With transition-state theory on r2SCAN+rVV10, we obtain for the reaction O-H* + Ge2H6 → O-GeH2(GeH3)* + H2 on amorphous SiO₂ film surface with an areal OH density of 4.1/nm² (1.45 nm² periodic slab, gas held at 10 Pa) (remark: this method missed its lab check on sticking probabilities; one patch of a glass that a learned potential made; the slab has a lower form) a log10 of the site-normalised net rate (s⁻¹) at 150 °C, parallel reactions not considered of -14.7, a log10 of the site-normalised net rate (s⁻¹) at 250 °C, parallel reactions not considered of -11.9, a log10 of the site-normalised net rate (s⁻¹) at 350 °C, parallel reactions not considered of -10.0 and a log10 of the site-normalised net rate (s⁻¹) at 450 °C, parallel reactions not considered of -8.6.

Calculations on the reaction N-H* + Hf(NEtMe)4 → N-Hf(NEtMe)3* + HNEtMe (Hf(NEtMe)4 = tetrakis(ethylmethylamido)hafnium) at a full inhibitor layer of acetic acid (bound by AcOH + NH2* → C2H3O2* + NH3; 4.3 per nm²), less one molecule per cell, on amorphous Si3N4 with 4.3 NH2 and 4.3 NH per nm² (1.16 nm² cell, gas at 10 Pa) with transition-state theory on r2SCAN+rVV10 (remark: not checked against measurements; crowded by its periodic images; its edge-sharing tetrahedra may be unusually reactive; one patch of a glass that a learned potential made; the slab has a lower form; with estimated vibrations) yield a log10 of the site-normalised net rate (s⁻¹) at 150 °C, parallel reactions not considered of -6.4, a log10 of the site-normalised net rate (s⁻¹) at 250 °C, parallel reactions not considered of -6.2 and a log10 of the site-normalised net rate (s⁻¹) at 350 °C, parallel reactions not considered of -6.1.

Calculations on the reaction MoCl5 → MoCl4* + Cl* at a full inhibitor layer of pivalic acid (bound by tBuCOOH + OH* → C5H9O2* + H2O; 3.6 per nm²), less one molecule per cell, on amorphous Al2O3 with 7.2 OH per nm² (1.11 nm² cell, gas at 10 Pa) with transition-state theory on r2SCAN+rVV10 (remark: not checked against measurements; a surface atom is drawn up, over an unknown barrier; from a constrained structure, not a true saddle; in the adsorbed product the ligand only bridges to the surface; one patch of a glass that a learned potential made; other bonds change too; the constraint may raise the top; the slab has a lower form; with estimated vibrations) yield a log10 of the site-normalised net rate (s⁻¹) at 250 °C, parallel reactions not considered of -1.9, a log10 of the site-normalised net rate (s⁻¹) at 400 °C, parallel reactions not considered of -2.0 and a log10 of the site-normalised net rate (s⁻¹) at 550 °C, parallel reactions not considered of -2.3.

With transition-state theory on r2SCAN+rVV10, we obtain for the reaction [C5H4N]* + Mo(CO)6 → [C5H4N]Mo(CO)5* + CO at a full inhibitor layer of pyridine (bound by pyridine → C5H4N* + ½ H2; 4.7 per nm²) on bare W(110) slab (1.48 nm² periodic slab, gas held at 10 Pa) (remark: not checked against measurements; a higher saddle may lie on the way; with estimated vibrations) a log10 of the site-normalised net rate (s⁻¹) at 150 °C, parallel reactions not considered of -31.6, a log10 of the site-normalised net rate (s⁻¹) at 250 °C, parallel reactions not considered of -26.1 and a log10 of the site-normalised net rate (s⁻¹) at 350 °C, parallel reactions not considered of -22.3.

Calculations on the reaction TaCl5 → TaCl4* + Cl* at a full inhibitor layer of aniline (bound by aniline → C6H6N* + ½ H2; 1.9 per nm²), less one molecule per cell, on bare Ru(0001) slab (1.57 nm² periodic slab, gas held at 10 Pa) with transition-state theory on optB88-vdW//r2SCAN+rVV10 (remark: not checked against measurements; the product can fall back, so it assumes a further step that takes 1 s; with estimated vibrations) yield a log10 of the site-normalised net rate (s⁻¹) at 250 °C, parallel reactions not considered of 4.0, a log10 of the site-normalised net rate (s⁻¹) at 400 °C, parallel reactions not considered of 3.6 and a log10 of the site-normalised net rate (s⁻¹) at 550 °C, parallel reactions not considered of 3.2.